First-principles data

crystal  system  theory  remark  solution energy (taking up NH3 and giving off H2O) [eV per N]
unsupported (-111) nanosheet comprising 6 cationic layers of m-HfO2 (P21/c)  with 2 H2O taken up on each face, doped with 2 N for O and 1 O vacancy per 44 Å² cell, dopants in the outermost cation layer  PBEsol on r²SCAN+rVV10 geometries  not checked against measurements  1.099